{"compound": "NiAgPd2Al2", "space_group": "P3m1", "method": "r2SCAN", "ΔH_f [eV atom⁻¹]": -0.5}
{"compound": "IrSn", "space_group": "R-3m", "method": "PBEsol", "DOS within ~0.4 eV of E_F [states/eV per atom]": 0.602, "relative energy vs. the Cmcm polymorph [meV atom⁻¹]": 297.6}